amorphous InGaZnO4 of low density (5.24 g/cm³), O atom (bonded to 1 In and 3 Zn; 2.90 Å from the defect) at an O vacancy holding one H (charge -1; as H on metal; the missing O was bonded to 1 In, 1 Ga and 1 Zn; nearest metals Ga at 1.7 Å, Zn at 1.9 Å, Zn at 2.9 Å, In at 3.2 Å and In at 3.6 Å) / r2SCAN (remark: such values missed their lab check; a learned potential made the glass; it may ionize in a larger cell; metals trap two of the electrons, and in HSE06 such forms are almost never as stable as charge +1) / quadrupole coupling C_Q of ¹⁷O: 2.69 MHz / field-gradient asymmetry η: 0.63